Simulation summary

Calculations on an O atom (bonded to 2 Ga and 1 Zn; 3.71 Å from the defect) at an O vacancy holding one H (charge -1; as H on metal; the missing O was bonded to 3 Ga; nearest metals Ga at 1.8 Å, Ga at 1.8 Å, Ga at 1.9 Å, Zn at 3.6 Å and Ga at 3.6 Å) in amorphous Ga-Zn-O with Ga:Zn = 5:1 with r2SCAN meta-GGA (remark: such values missed their lab check; a learned potential made the glass; metals trap two of the electrons) yield a ¹⁷O quadrupolar coupling constant C_Q of 5.11 MHz and an asymmetry parameter η of the electric field gradient tensor of 0.71.
With LAK on r2SCAN geometries, we obtain for an O atom (bonded to 1 In and 2 Ga; 3.18 Å from the defect) at an O vacancy with one H 3.0 Å away (charge -1; as H on metal; the missing O was bonded to 3 Ga; the metals nearest to the vacant site are Ga at 1.4 Å, Ga at 1.7 Å, Ga at 2.2 Å, Ga at 3.5 Å and Ga at 3.5 Å) in amorphous In-Ga-O with In:Ga = 1:5 (remark: such values missed their lab check; a learned potential made the glass; metals trap two of the electrons, and in HSE06 such forms are almost never as stable as charge +1; includes a lasting rearrangement of the glass; the sign means little, as η is near 1) a ¹⁷O quadrupolar coupling constant C_Q of 2.91 MHz.